Computed values

Ti6P2O (C2/m) | PBEsol | formation enthalpy -1.42 eV per atom